Computed values

| formula | space group | theory | result |
|---|---|---|---|
| TlBrF | No. 6 | r2SCAN+rVV10 shifted to the HSE06 gap | long-wavelength refractive index 2.07; ε∞ 4.30; real part of the complex refractive index at 589 nm 2.20; optical birefringence (λ → ∞) 0.128; birefringence at a wavelength of 589 nm 0.179; direct optical absorption onset E_onset at 1 μm⁻¹ 2.74 eV |
| AcNiPuO6 | No. 149 | r2SCAN+U shifted to the HSE06 gap | long-wavelength refractive index 2.24; ε∞ 5.00; real part of the complex refractive index at 589 nm 2.40; optical birefringence (λ → ∞) 0.082; birefringence at a wavelength of 589 nm 0.121; direct optical absorption onset E_onset at 1 μm⁻¹ 2.78 eV |
| KMn3AlO8 | No. 8 | r2SCAN+U shifted to the HSE06 gap | long-wavelength refractive index 2.31; ε∞ 5.35; real part of the complex refractive index at 589 nm 2.44; optical birefringence (λ → ∞) 0.150; birefringence at a wavelength of 589 nm 0.165; V-number 13 |
| C7H6N4O2 | No. 14 | r2SCAN+rVV10 shifted to the HSE06 gap | long-wavelength refractive index 1.85; ε∞ 3.41; real part of the complex refractive index at 589 nm 1.92; optical birefringence (λ → ∞) 0.322; birefringence at a wavelength of 589 nm 0.354; V-number 15 |
| K2Li2TeSe | No. 99 | r2SCAN+rVV10 shifted to the HSE06 gap | long-wavelength refractive index 2.05; ε∞ 4.19; real part of the complex refractive index at 589 nm 2.15; optical birefringence (λ → ∞) 0.013; birefringence at a wavelength of 589 nm 0.017; V-number 14 |
| cubic RbBH4 | No. 216 | r2SCAN shifted to the HSE06 gap | long-wavelength refractive index 1.50; ε∞ 2.26; real part of the complex refractive index at 589 nm 1.52; V-number 51; direct optical absorption onset E_onset at 1 μm⁻¹ 7.45 eV; calculated absorption onset energy minus bandgap 0.11 eV |
| Ba3YScS6 | No. 167 | r2SCAN+rVV10 shifted to the HSE06 gap | long-wavelength refractive index 2.32; ε∞ 5.37; real part of the complex refractive index at 589 nm 2.45; optical birefringence (λ → ∞) 0.108; birefringence at a wavelength of 589 nm 0.165; V-number 11 |
| LiSrScCl6 | P-31c | r2SCAN+rVV10 shifted to the HSE06 gap | long-wavelength refractive index 1.74; ε∞ 3.02; real part of the complex refractive index at 589 nm 1.77; optical birefringence (λ → ∞) 0.005; birefringence at a wavelength of 589 nm 0.005; V-number 37 |